Computed values

r2SCAN gives the scandium-oxygen pair (ScSi–OC) in 4H-SiC (at the h site of C and the k site of Si, spin moment 0 μB in charge state +1 and 1 μB in charge state 0) (remark: such values missed their lab check) an energy released on relaxing charge state +1 from the equilibrium geometry of charge state 0 to its own of 1.05 eV, a Huang-Rhys parameter for charge state +1, from the relaxed geometry of charge state 0 of 23, a ħΩ (charge +1, +1/0 configuration coordinate) of 44 meV, a ħΩ (charge 0, +1/0 configuration coordinate) of 38 meV and a spectral width of the emission at T = 0 K (h⁺ capture, initial q = 0) of 0.42 eV.
DD-r2SCAN gives an arsenic substitutional on oxygen (AsO) in wurtzite ZnO (total magnetization (μB): 1 for q = 0, 0 for q = -1) (remark: such values missed their lab check) an energy released on relaxing charge state 0 from the equilibrium geometry of charge state -1 to its own of 0.65 eV, a Huang-Rhys parameter for charge state 0, from the relaxed geometry of charge state -1 of 20, a ħΩ (charge 0, 0/-1 configuration coordinate) of 25 meV, an energy released on relaxing charge state -1 from the equilibrium geometry of charge state 0 to its own of 0.66 eV, a Huang-Rhys parameter for charge state -1, from the relaxed geometry of charge state 0 of 20 and a ħΩ (charge -1, 0/-1 configuration coordinate) of 26 meV.
HISS predicts that the vacancy-silicon pair (VAs–SiAs) in zincblende GaAs (total magnetization (μB): 0 for q = 0, 1 for q = -1) (remark: one charge is never the lowest (negative U); such values missed their lab check) has an energy released on relaxing charge state 0 from the equilibrium geometry of charge state -1 to its own of 0.44 eV, a Huang-Rhys parameter for charge state 0, from the relaxed geometry of charge state -1 of 34, a ħΩ (charge 0, 0/-1 configuration coordinate) of 13 meV, an energy released on relaxing charge state -1 from the equilibrium geometry of charge state 0 to its own of 0.48 eV, a Huang-Rhys parameter for charge state -1, from the relaxed geometry of charge state 0 of 35 and a ħΩ (charge -1, 0/-1 configuration coordinate) of 14 meV.
HSE06 gives a vanadium substitutional on aluminum in corundum (Al₂O₃) (total magnetization (μB): 0 for q = +2, 1 for q = +1) (remark: such values missed their lab check) an energy released on relaxing charge state +2 from the equilibrium geometry of charge state +1 to its own of 1.20 eV, a Huang-Rhys parameter for charge state +2, from the relaxed geometry of charge state +1 of 15, a ħΩ (charge +2, +2/+1 configuration coordinate) of 70 meV, an energy released on relaxing charge state +1 from the equilibrium geometry of charge state +2 to its own of 1.31 eV, a Huang-Rhys parameter for charge state +1, from the relaxed geometry of charge state +2 of 17 and a ħΩ (charge +1, +2/+1 configuration coordinate) of 70 meV.
r2SCAN predicts that the carbon-carbon pair (CGe–CGe) in α-Ge (total magnetization (μB): 0 for q = 0, 1 for q = -1) (remark: the pair isn't bound at some charges; from an extrapolated curve; such values missed their lab check) has an energy released on relaxing charge state 0 from the equilibrium geometry of charge state -1 to its own of 0.39 eV and an energy released on relaxing charge state -1 from the equilibrium geometry of charge state 0 to its own of 0.69 eV.
DD-r2SCAN gives the sulfur-platinum pair (SSi–PtSi) in c-Si (total magnetization (μB): 1 for q = +1, 2 for q = 0) (remark: the spin is unsure; such values missed their lab check) an energy released on relaxing charge state +1 from the equilibrium geometry of charge state 0 to its own of 0.12 eV, a Huang-Rhys parameter for charge state +1, from the relaxed geometry of charge state 0 of 5.5, a ħΩ (charge +1, +1/0 configuration coordinate) of 22 meV, an energy released on relaxing charge state 0 from the equilibrium geometry of charge state +1 to its own of 0.12 eV, a Huang-Rhys parameter for charge state 0, from the relaxed geometry of charge state +1 of 5.4 and a ħΩ (charge 0, +1/0 configuration coordinate) of 21 meV.
DD-r2SCAN gives interstitial nitrogen (Nᵢ) in ZrHfO₄ [Pc] (total magnetization (μB): 0 for q = +1, 1 for q = 0) (remark: a lower electronic state was found; such values missed their lab check) an energy released on relaxing charge state +1 from the equilibrium geometry of charge state 0 to its own of 1.76 eV.
DD-r2SCAN predicts that a sodium substitutional on aluminum (NaAl) in wurtzite AlN [P6₃mc] (total magnetization (μB): 3 for q = +1, 2 for q = 0) (remark: the spin is unsure; such values missed their lab check) has an energy released on relaxing charge state +1 from the equilibrium geometry of charge state 0 to its own of 0.73 eV, a Huang-Rhys parameter for charge state +1, from the relaxed geometry of charge state 0 of 12, a ħΩ (charge +1, +1/0 configuration coordinate) of 53 meV, an energy released on relaxing charge state 0 from the equilibrium geometry of charge state +1 to its own of 0.75 eV, a Huang-Rhys parameter for charge state 0, from the relaxed geometry of charge state +1 of 12 and a ħΩ (charge 0, +1/0 configuration coordinate) of 56 meV.
r2SCAN gives the oxygen-oxygen pair (Oᵢ–Oᵢ) in beta-Si₃N₄ [P6₃/m] (net spin moment: 0 μB for charge 0, 1 μB for charge -1, metastable defect configuration for charge -1) (remark: a lower electronic state was found; such values missed their lab check) an energy released on relaxing charge state 0 from the equilibrium geometry of charge state -1 to its own of 1.16 eV, a Huang-Rhys parameter for charge state 0, from the relaxed geometry of charge state -1 of 27, a ħΩ (charge 0, 0/-1 configuration coordinate) of 37 meV, an energy released on relaxing charge state -1 from the equilibrium geometry of charge state 0 to its own of 1.30 eV, a Huang-Rhys parameter for charge state -1, from the relaxed geometry of charge state 0 of 30 and a ħΩ (charge -1, 0/-1 configuration coordinate) of 38 meV.
r2SCAN gives the niobium-indium pair (NbHf–InHf) in baddeleyite-type HfO₂ (total magnetization (μB): 0 for q = 0, 1 for q = -1) (remark: such values missed their lab check) an energy released on relaxing charge state 0 from the equilibrium geometry of charge state -1 to its own of 0.84 eV, a Huang-Rhys parameter for charge state 0, from the relaxed geometry of charge state -1 of 14, a ħΩ (charge 0, 0/-1 configuration coordinate) of 53 meV, an energy released on relaxing charge state -1 from the equilibrium geometry of charge state 0 to its own of 0.83 eV, a Huang-Rhys parameter for charge state -1, from the relaxed geometry of charge state 0 of 14 and a ħΩ (charge -1, 0/-1 configuration coordinate) of 52 meV.
r2SCAN predicts that a nitrogen substitutional on oxygen (NO) in rutile GeO₂ [P4₂/mnm] (total magnetization (μB): 1 for q = 0, 0 for q = -1) (remark: such values missed their lab check) has an energy released on relaxing charge state 0 from the equilibrium geometry of charge state -1 to its own of 1.06 eV, a Huang-Rhys parameter for charge state 0, from the relaxed geometry of charge state -1 of 19, a ħΩ (charge 0, 0/-1 configuration coordinate) of 48 meV, an energy released on relaxing charge state -1 from the equilibrium geometry of charge state 0 to its own of 1.09 eV, a Huang-Rhys parameter for charge state -1, from the relaxed geometry of charge state 0 of 19 and a ħΩ (charge -1, 0/-1 configuration coordinate) of 51 meV.
r2SCAN predicts that a copper dopant on a boron site in c-BN (M_tot = 2 μ_B at q = 0, M_tot = 1 μ_B at q = -1, metastable state at q = 0) (remark: such values missed their lab check) has an energy released on relaxing charge state 0 from the equilibrium geometry of charge state -1 to its own of 0.34 eV, a Huang-Rhys parameter for charge state 0, from the relaxed geometry of charge state -1 of 4.2, a ħΩ (charge 0, 0/-1 configuration coordinate) of 59 meV, an energy released on relaxing charge state -1 from the equilibrium geometry of charge state 0 to its own of 0.39 eV, a Huang-Rhys parameter for charge state -1, from the relaxed geometry of charge state 0 of 4.9 and a ħΩ (charge -1, 0/-1 configuration coordinate) of 60 meV.
r2SCAN predicts that a chlorine substitutional on phosphorus (ClP) in cubic GaP (total magnetization (μB): 1 for q = +1, 0 for q = 0) (remark: one charge is never the lowest (negative U); from an extrapolated curve; such values missed their lab check) has an energy released on relaxing charge state +1 from the equilibrium geometry of charge state 0 to its own of 1.36 eV.
HISS predicts that C on O's site in rutile SnO2 [P42/mnm] (net spin 1 μB at charge +5 and 0 μB at charge +4, in a metastable form at charge +5) (remark: it has rearranged away from the named sites; one charge is never the lowest (negative U); the same atoms are lower as another defect; a lower electronic state was found; an unsure charge correction; such values missed their lab check) has an energy released on relaxing charge state +5 from the equilibrium geometry of charge state +4 to its own of 2.04 eV, a Huang-Rhys parameter for charge state +5, from the relaxed geometry of charge state +4 of 74, a ħΩ (charge +5, +5/+4 configuration coordinate) of 25 meV, an energy released on relaxing charge state +4 from the equilibrium geometry of charge state +5 to its own of 1.71 eV, a Huang-Rhys parameter for charge state +4, from the relaxed geometry of charge state +5 of 47 and a ħΩ (charge +4, +5/+4 configuration coordinate) of 33 meV.
HISS gives a germanium substitutional on lanthanum (GeLa) in hexagonal La₂O₃ [P-3m1] (total magnetization (μB): 0 for q = -1, 1 for q = -2) (remark: one charge is never the lowest (negative U); such values missed their lab check) an energy released on relaxing charge state -1 from the equilibrium geometry of charge state -2 to its own of 2.13 eV.
HSE06 gives interstitial Fe in GeSi3 [P-4m2] (an ordered alloy) (remark: a lower state may be missing; unreliable, as a larger cell changes the relaxation energy greatly; this method missed its lab check on levels) a relaxation energy for hole capture in charge state 0 of 0.13 eV.